First-principles data

Within ωB97X-D3(BJ), gaseous WO3⁻ (doublet, anion of: tungsten trioxide) is found to have a Hirshfeld charge q(W) of 0.49 e, a net charge on each O atom from Hirshfeld population analysis of -0.50 e, a W Hirshfeld spin population of 1.00 and a Hirshfeld spin population on each O atom of 0.00.

H2 on the (110) surface of molybdenum precovered with 1.1 C6H6 species per nm² (slab area 1.75 × 10⁻¹⁴ cm² per cell) was studied in RPBE//rev-vdW-DF2 (remark: the same calculation in rev-vdW-DF2 missed its lab check on clean surfaces; it may split as it lands; the clean surface's cell may differ in width), where its E_ads − E_ads(clean surface), positive if weaker equals 0.02 eV.

the dissociation of adsorbed CH3CH(CH)CH3 into adsorbed CH3CH(C)CH3 and H on the Al/Co-terminated CoAl(110) surface was studied in harmonic transition-state theory on r²SCAN+rVV10//rev-vdW-DF2 (remark: the same calculation in rev-vdW-DF2 missed its lab check on barriers; the slab's lower magnetic state isn't used), where its log10 kf(200 °C) in s⁻¹ equals 13.0, its log10 kf(300 °C) in s⁻¹ equals 13.0, its log10 kf(400 °C) in s⁻¹ equals 13.0 and its log10 of the site-normalized backward rate constant in s⁻¹ at unit coverages, 300 °C equals 5.9.

Bis(ethylbenzene)molybdenum adsorbed on a full inhibitor layer of aniline (bound by aniline → C6H6N* + ½ H2; 2.0 per nm²) on bare W(110) surface (1.48 nm² of surface per supercell) was studied in r²SCAN+rVV10, where its closest approach of the molecule's H to any surface W atom equals 2.47 Å, its height of the precursor's Mo relative to the undisturbed layer's topmost non-H atom equals 3.0 Å and its net Bader charge on the adsorbed molecule equals 0.00 e.

Ti(HCl)(NH)Cl2 adsorbed on the N/Ti termination of TiN(100) was studied in optB88-vdW//rev-vdW-DF2 (remark: the same calculation in rev-vdW-DF2 missed its lab check; some starts fell apart, so it may be short-lived), where its E_f (vs. Ti(s), HCl(g), NH3(g), H2(g)) equals -5.95 eV.

An ordered monolayer of the phosphonic acid C6H7O3P (R-PO(OH)2 → RPO3* + H2, R = phenyl) on pristine Cu(100) (areal density 5.26 nm⁻², 2-molecule supercell) was studied in rev-vdW-DF2 (remark: not checked against measurements), where its grafting energy per molecule from the vapour onto the ungrafted surface (favourable when negative) equals -0.61 eV, its monolayer formation energy per unit area from the uncoated surface and the gas (negative if favourable) equals -3.2 eV/nm² and its substrate work function before coating equals 4.81 eV.

In-doped zinc-blende Al0.67Sc0.33N (8.33% of cations replaced) (cell and ions relaxed to zero stress, single Al28Sc16In4N48 SQS cell) was studied in r²SCAN+rVV10 (remark: not checked against measurements), where its relative energy with respect to the wurtzite phase equals 94.9 meV per formula unit.

La-doped polar orthorhombic Hf0.75Zr0.25O2 (Pca2₁) with La on 6.25% of cation sites and charge-compensating vacancies on 1.56% of O sites (fully relaxed (zero stress), one Hf23Zr7La2O63 SQS realization, single ferroelectric domain, Voigt axes 1 ∥ long lattice vector and 3 ∥ P counted from fluorite) was studied in DFT-HSE06 (remark: not checked against measurements), where its elastic constant C11 equals 335 GPa, its elastic constant C22 equals 379 GPa, its elastic constant C33 equals 381 GPa, its elastic constant C23 equals 125 GPa, its elastic constant C13 equals 100 GPa and its elastic constant C12 equals 129 GPa.

Within scalar-relativistic r²SCAN, a free pair of neutral boron and phosphorus atoms (Φ = V/VC, with VC the bare-nucleus Coulomb repulsion, lowest electronic state found) (remark: not checked against measurements) is found to have a Coulomb screening factor for atoms 0.07 Å apart of 0.632, a Coulomb screening factor for atoms 0.1 Å apart of 0.537, a Coulomb screening factor for atoms 0.125 Å apart of 0.472, a Coulomb screening factor for atoms 0.15 Å apart of 0.419, a Coulomb screening factor for atoms 0.2 Å apart of 0.340 and a Coulomb screening factor for atoms 0.25 Å apart of 0.282.

Within rev-vdW-DF2//r²SCAN+rVV10, ZnEt2 adsorbed on Si0.5Ge0.5(100)-(2×1), with one Cl on each dimer atom (non-dissociative adsorption, θ = 0.82 nm⁻²) (remark: not checked against measurements; one random arrangement of the alloy; at best metastable, as a reacted form is lower in r2SCAN+rVV10) is found to have an E_slab+ads − E_slab − E_ads,free of -0.35 eV.

Within B3LYP-D4/C-PCM, the third intermediate in the aqueous cleavage of the Si-N bond of SiF3-NHSiH3 (a cluster model of silicon nitride) by HF2⁻ with NH4⁺ (3 further explicit waters, etchant at 1 mol/L, its parts already together, associative path; at this point: adduct) is found to have a d(Si–N) for the bond to the leaving group of 1.963 Å.

The complex formed by substitutional fluorine on the nitrogen site and a vacant gallium site (F_N–Va_Ga) in GaN (charge +2, spin 3/2, about Cs symmetry, nucleus: N with 3 Ga at 1.93 to 1.94 Å, with the most spin, mean of 3 alike) was studied in DFT-HSE06 (remark: a state with opposed spins is lower; the ground state is unsure), where its principal component of A(¹⁴N) with the smallest absolute value equals -1.88 MHz, its ¹⁴N HFC principal value Aii (second largest in magnitude) equals -1.95 MHz, its A(¹⁴N) principal value (largest in magnitude) equals 37.2 MHz and its core contribution to A_iso(¹⁴N) equals -13.3 MHz.